With PET-OMat-S (machine-learned potential), we obtain for Nb3VAs4Te4 (No. 5) a transverse speed of sound in a polycrystal of 2.789 km/s and an elastic Debye temperature of 334.7 K.

Calculations on a Hf_Zr center in ZrTa2NbN4 (No. 99) (1 in 4) with HSEsol yield a density of states within about 0.4 eV of the Fermi level of 0.301 states/eV per atom.

Calculations on a Sn_Al center (9-fold site) in PdAl5 (No. 140) (1 in 40) with BEEF-vdW yield a substitution energy of 0.4 eV.

With r2SCAN+rVV10+SOC, we obtain for a Na_Zr center in Sc3Zr3MnAs2 (No. 157) (1 in 9) a density of states within about 0.4 eV of the Fermi level of 0.881 states/eV per atom.

Calculations on VRuCoGa(110) surface (No. 216) (4.1 Å film) with WC yield a work function of 4.5 eV.

With r2SCAN+SOC, we obtain for a V_Pt^0 center in Ca2PtGe2 (No. 12) (30-atom cell, from the pure elements) (remark: doubtful: it includes the strain energy of another functional's geometry) a formation energy of 2.4 eV.

With HSE06 hybrid DFT, we obtain for Rb3Na2AuSb2(10-10) surface (No. 166) (8.3 Å film) a work function of 2.6 eV.

With DFT-LDA, we obtain for Mo7Ni (No. 229) a density of states within about 0.4 eV of the Fermi level of 0.899 states/eV per atom.

Calculations on a neutral Bi-on-Te antisite in Sr3Bi2S4Te2 (R-3m) (33-atom cell) with r2SCAN+D3(BJ)-ATM (remark: doubtful: the moment doesn't fit the electron count, so bands are partly filled on this k-mesh) yield a net spin moment of the cell of 0.556 μB and a largest spin moment on one atom of 0.112 μB.

Calculations on a Bi_Sb center in In3AlP3Sb (No. 6) (1 in 4) with SevenNet-l3i5+D3(BJ) (machine-learned potential) yield a substitution energy of 0.7 eV.

Calculations on H substituting for O in Bi4Si3O12 (I-43d) (1 in 24) with HSE06 hybrid DFT yield a lattice constant a of 10.43 Å, a mean distance from the doped site to its nearest neighbour of 1.490 Å and a change in volume per atom of 1.960 %.

With rVV10, we obtain for HfZrTaTe6 (Cm) a volume of 31 Å³ per atom.